We ran r2SCAN on an In atom (with a share of the trapped electrons; neighbours O at 2.12, 2.29 and 2.41 Å; nearest metal Ga at 3.07 Å; 4.04 Å from the defect) at interstitial H (charge -1; as a hydroxyl; nearest metals Ga at 2.4 Å, Zn at 2.5 Å, Ga at 3.1 Å, Ga at 3.6 Å and Zn at 3.6 Å) in low-density amorphous structure of InGaZnO$_4$ at 5.24 grams per cubic centimetre (remark: a learned potential made the glass; it may ionize in a larger cell; metals trap two of the electrons, and in HSE06 such forms are almost never as stable as charge +1; includes a lasting rearrangement of the glass) and found that its n$_s$(defect) − n$_s$(no defect) within the same atom's sphere is 0.27.